pristine Mo(110), surface Mo atom (bonded to 10 Mo, and to 3 C of the adsorbate; 0.2 Å above the adsorbate-free surface's top heavy atom) beside intact adsorbed hexafluorobutadiene, surface concentration Γ = 0.89 nm⁻²
functional: PBEsol ΔSCF on r2SCAN+rVV10 geometries
remark: its lab check passed, but had no case like this; at best metastable, as a reacted form is lower
Mo 3d5/2 core-electron binding energy (CEBE) from E$_F$ on a scale anchored to one measured line: 227.83 eV
binding energy offset of the molybdenum 3d5/2 photoemission peak from the substrate's own peak: -0.07 eV